Computed values

Task: estimate the r2SCAN+rVV10 result for SnAg2Cl4 (I41/amd).
Answer: average partial charge on silver by Bader partitioning 0.62 e, average partial charge on tin by Bader partitioning 1.36 e and average partial charge on chlorine by Bader partitioning -0.65 e

Task: estimate the r2SCAN+rVV10 result for PaLiSe3 (C2/c).
Answer: average partial charge on lithium by Bader partitioning 0.91 e, average partial charge on protactinium by Bader partitioning 2.17 e and average partial charge on selenium by Bader partitioning -1.02 e

Task: estimate the r2SCAN result for Pt12Rh3V (P4/mmm).
Answer: average partial charge on vanadium by Bader partitioning 1.43 e, average partial charge on rhodium by Bader partitioning 0.26 e and average partial charge on platinum by Bader partitioning -0.18 e

Task: estimate the r2SCAN result for silver monofluorophosphate (C2/c).
Answer: average partial charge on silver by Bader partitioning 0.73 e, average partial charge on phosphorus by Bader partitioning 3.86 e, average partial charge on oxygen by Bader partitioning -1.48 e and average partial charge on fluorine by Bader partitioning -0.85 e

Task: estimate the r2SCAN result for Ga2Ni3Mg2 (R-3m).
Answer: average partial charge on magnesium by Bader partitioning 1.57 e, average partial charge on nickel by Bader partitioning -1.05 e and average partial charge on gallium by Bader partitioning 0.01 e

Q: What does r2SCAN give for ZnCuPdZr (F-43m)?
A: The average partial charge on zirconium by Bader partitioning is 1.65 e, the average partial charge on palladium by Bader partitioning is -1.15 e, the average partial charge on copper by Bader partitioning is -0.55 e and the average partial charge on zinc by Bader partitioning is 0.05 e.

Task: estimate the r2SCAN+rVV10 result for C14H15N3S (P-1).
Answer: average partial charge on carbon by Bader partitioning 0.11 e, average partial charge on hydrogen by Bader partitioning 0.11 e, average partial charge on nitrogen by Bader partitioning -1.02 e and average partial charge on sulfur by Bader partitioning -0.07 e

Q: What does r2SCAN give for Nb5N6 (P63/mcm)?
A: The average partial charge on niobium by Bader partitioning is 1.94 e and the average partial charge on nitrogen by Bader partitioning is -1.62 e.